Calculated properties

Q: What does HSE06+D3 give for GaInCl6 (space group C2, monoclinic) (in the InAlCl6 lattice)?
A: The calculated band gap is 5.22 eV.

Task: estimate the PBEsol+D3(BJ) result for SbGa2NAs2 (space group Imm2, orthorhombic).
Answer: electronic DOS in a window of about ±0.2 eV centered on the Fermi energy 0.307 states/eV per atom

Task: estimate the DFT (r2SCAN) result for Zr2Nb3CrN6 (space group P3m1) (spins alternating (0001) planes).
Answer: electronic DOS in a window of about ±0.4 eV centered on the Fermi energy 0.394 states/eV per atom, largest single-site spin moment (m_max) 2.508 μB and total energy with respect to the ferromagnetically initialized calculation -5.27 meV per Cr atom

Task: estimate the HSE06+D3(BJ) result for Zr3S2Se2Te2 (space group P-3m1, trigonal) (P-3m1 configuration, 17% heteroatomic pairs).
Answer: electronic DOS in a window of about ±0.4 eV centered on the Fermi energy 0.153 states/eV per atom

Q: What does MACE-MPA-0 (machine-learned potential) give for Lu2Sr2O5 (space group P4/mmm, tetragonal) (remark: doubtful: the cell is unstable against strain in DFT)?
A: The elastic stiffness c11 is 137.8 GPa, the elastic stiffness c12 is 169.1 GPa, the elastic stiffness c13 is 56.51 GPa, the elastic stiffness c33 is 126.5 GPa and the elastic stiffness c44 is 28.64 GPa.

Q: What does SevenNet-l3i5 (machine-learned potential) give for CdKN3O6 (space group R3, rhombohedral)?
A: The bulk modulus is 27 GPa.

Task: estimate the HSE06+D3 result for C12H8O2S (space group C2/c, monoclinic) (1.5 GPa).
Answer: calculated band gap 3.65 eV

Task: estimate the r2SCAN+rVV10 result for Ge3Sc2Se3Te3 (space group R3m, rhombohedral) (+2.4% isotropic strain within the (0001) plane).
Answer: out-of-plane strain normal to (0001) -2.618 %

Q: What does DFT-PBEsol give for GaCaNO (space group Pca21, orthorhombic)?
A: The average volume per atom is 13.9 A^3/atom.

Q: What does MS-PBEl give for LaNi2In (space group P63/mmc) (remark: doubtful: it includes the strain energy of another functional's geometry)?
A: The ΔHf is -0.36 eV/atom.

Q: What does DFT-PBEsol give for CuCo3V2 (space group Amm2, orthorhombic)?
A: The electronic DOS in a window of about ±0.2 eV centered on the Fermi energy is 0.785 states/eV per atom, the spin polarization near EF is -30.34 % and the largest single-site spin moment (m_max) is 0.931 μB.

Task: estimate the hybrid DFT (HSE06) result for BiAg2PO6 (space group C2/m, monoclinic) (in the Ag2VPO6 lattice).
Answer: calculated band gap 1.73 eV

Q: What does DFT (r2SCAN) give for beta-MgMoO4 (space group C2/m) (+4.5% uniaxial strain along [100])?
A: The elastic strain energy is 8.848 meV/atom and the uniaxial stress (+ tensile, − compressive) is 4.914 GPa.

Task: estimate the DFT-PBEsol result for Al4PAs3 (space group Amm2, orthorhombic) (in the Ga4PAs3 lattice).
Answer: directional harmonic mean hole mass ⟨1/mh*⟩⁻¹ 0.260 m_0

Q: What does PET-OMAD-S (machine-learned potential) give for ZnAgTe2 (space group Aem2, orthorhombic)?
A: The bulk modulus is 50 GPa.

Task: estimate the DFT-PBEsol result for GaFeTi (space group I4mm, tetragonal).
Answer: average volume per atom 13.2 A^3/atom